DFT results

compound, symmetry, functional, density of states N(E) averaged over approximately EF ± 0.2 eV [states/eV per atom]
hexagonal Hg5Cd, "P-62m, #189", vdW-DF2, 0.248